ωB97X-D3(BJ) predicts that Pt(CH2CHCH2)2 + SiH2Cl2 → Pt(CH2CHCH2)Cl + SiH2ClCH2CHCH2 (gas-phase ligand exchange) has a molar entropy of the transition structure for elementary step 1 of 2 on the singlet PES relative to the separated reactants (298 K, 1 bar) of -174.1 J/(mol K) and a zero-point correction to the barrier measured from the separated reactants for step 1 of 2 on the singlet pathway of 4.7 kJ/mol.
HSE06 on r2SCAN geometries predicts that an O atom (bonded to 2 Ga and 1 Zn at 1.85 to 1.95 Å) (the lower in coupling of 2 such) in InGaZnO4 (amorphous) (quenched sample no. 8, free of defects) (remark: such values missed their lab check; a learned potential made the glass) has a ¹⁷O C_Q of 3.96 MHz.
RPBE on r2SCAN geometries gives a single interstitial Ir atom in a-Ni60Nb40 (relaxed from the largest voids, site-averaged) (remark: not checked against measurements; a learned potential made the glass) a solution energy referenced to bulk Ir of -0.51 eV and a saddle-point energy of the lowest-barrier hop relative to bulk Ir of 0.90 eV.
ωB97X-D3(BJ) predicts that gaseous SeO2Br2⁺ (doublet, cation of: dibromodioxoselenium) (remark: the ion is at best metastable) has a widest angle at selenium between Se–Br and Se–O bonds of 118 ° and an O-Se-O bond angle of 117 °.
HISS predicts that interstitial H near the interfaces of SiO2 on 4H-SiC(0001) and (000-1) (4.7 Å into the 4H-SiC from interface 2, the C face, (000-1), of 4H-SiC against SiO2, bonded to 1 C + 1 Si at charge +1, bonded to 3 Si at charge -1) (remark: one site in one model; shallow levels aren't counted) has an equilibrium charge state for EF = E_VBM of 4H-SiC of 1 e and a lowest-formation-energy charge state at the 4H-SiC conduction band minimum of -1 e.
PBEsol ΔSCF on r2SCAN+rVV10 geometries gives a surface Ta atom (bonded to 5 N, and to O of the adsorbate; 0.1 Å below the adsorbate-free surface's top heavy atom; Ta-N 1.96 to 2.35 Å, Ta-adsorbate O 1.94 Å) beside reacted O3 (split into 3 × O (on Ta)) on distorted, bare (100) slab of cubic TaN (coverage 0.65 × 10¹⁴ cm⁻²) (remark: its lab check passed, but had no case like this; the thin slab distorts; the surface is metastable, as it has a lower form; the slab is probably too thin, so it may be 0.4 eV off; its calibration, in a metal, may not carry over; other products may be lower) a Ta 4f7/2 BE (vs. EF, one-point calibration to experiment) of 24.25 eV.
harmonic transition-state theory on r2SCAN+rVV10//rev-vdW-DF2 gives MoOF4_ads + AlH3_ads → AlH3F_ads + MoOF3_ads over Mo(110) (remark: the same calculation in rev-vdW-DF2 missed its lab check on barriers; a reactant or product has no intact minimum; further bonds break past the saddle) a log10 of the forward rate coefficient in s⁻¹ per surface site at 200 °C, for unit coverages of the reactants of 8.8, a log10 of the forward rate coefficient in s⁻¹ per surface site at 300 °C, for unit coverages of the reactants of 9.5 and a log10 of the forward rate coefficient in s⁻¹ per surface site at 400 °C, for unit coverages of the reactants of 9.9.
rev-vdW-DF2//r2SCAN+rVV10 gives the reaction MoCl5 → MoCl4* + Cl* at a full inhibitor layer of acetic acid (bound by AcOH → C2H3O2* + ½ H2; 7.6 per nm²), less one molecule per cell, on Ru(0001) (clean surface) (surface cell area 1.57 nm²) (remark: not checked against measurements; the inhibitors move aside, over an unknown barrier) a reaction energy with the products still adsorbed, referenced to the separated reactants of -1.76 eV.
HISS predicts that interstitial H in amorphous In-Ga-Zn oxide (In:Ga:Zn = 1:1:4) (mean over samples) (remark: a learned potential made the glass; not checked against measurements; some of its traps are shallow in r2SCAN, and may ionise in a larger cell) has a (+1/-1) charge transition level below the conduction band minimum, between the most stable site of each charge state of -0.29 eV.
LDA gives Ti-doped polar orthorhombic Hf0.5Zr0.5O2 (Pca2₁) with Ti on 12.5% of cation sites (at zero stress, one Hf14Zr14Ti4O64 SQS realization, spatially uniform switching, roles of polar and spacer layers exchanged) (remark: the same calculation in r2SCAN+rVV10 missed its lab check; another path to the same state is lower; real films switch at far lower fields) an Ec,int from the path's maximum slope, forward direction of 15.3 MV/cm and an Ec,int from the path's maximum slope, backward direction of 15.3 MV/cm.
HSE predicts that a-Al2O3/a-In3GaZn2O8 interface with a nearby oxygen vacancy (6.7 Å into the amorphous In3GaZn2O8 from interface 2, total charge +2, reaction: H in the O vacancy + H on a nearby anion → the vacancy + H2) (remark: one path at one site in one model; an end point may not be fully relaxed; the end differs between HSE06 and r2SCAN; not checked against measurements) has a backward barrier of 0.52 eV and a ΔE_rxn of -0.14 eV.
GGA-PBEsol predicts that the Σ61 (954)[-111] symmetric tilt grain boundary in fcc Rh (remark: the same calculation in r2SCAN missed its lab check) has a γGB of 1.508 J m⁻².